When InSbS3 (space group Pnma) is calculated with HSE06+D3, the theoretical bandgap energy is 2.04 eV. When ordered BiSbBr1.5Cl0.5 (space group Pm, No. 6) is calculated with r2SCAN+D4, the E_f is -0.58 eV per atom.